Calculations on Al<sub>4</sub>AsN<sub>3</sub> [P3m1] with GGA-PBEsol yield a density of states within about 0.2 eV of the Fermi level of 0.144 states/eV per atom.
With HSE06@PBE, we obtain for AlBN<sub>2</sub> [P3m1] a calculated smallest direct gap of 6.370 eV.
Calculations on As<sub>2</sub>Nb<sub>2</sub>O<sub>9</sub>Pb [I4/mmm] with MACE-MPA-0+D3(BJ) (machine-learned potential) (remark: without LO-TO splitting) yield a highest zone-center phonon of 887 cm⁻¹.
Calculations on AlCuPd<sub>2</sub> [P-6m2] (at p = 4 GPa) with GGA-PBEsol yield a volume of 13.5 Å³ per atom.
With GGA-PBEsol, we obtain for Ga<sub>4</sub>GeHfO<sub>14</sub>Si<sub>2</sub> [Cm] (remark: doubtful) a hole mass (harmonic mean over directions) of 1.864 m_e.
With DFT-LDA, we obtain for Mg4SSeTe2 [P-42m] a volume of 28.1 Å³ per atom.
Calculations on ordered Al<sub>0.25</sub>In<sub>0.75</sub>N [P-43m] with GGA-PBEsol (remark: doubtful) yield a hole mass (harmonic mean over directions) of 0.939 m_e.
Calculations on ordered Ba<sub>0.5</sub>Sr<sub>0.5</sub>HfO<sub>3</sub> [P4/mmm] (uniaxially strained by +2% along [110], zero transverse strain) with r2SCAN meta-GGA yield a mean distance to the nearest neighbour of 2.239 Å, a shortest distance from Hf to its first shell of neighbours of 2.040 Å and a longest distance from Hf to its first shell of neighbours of 2.094 Å.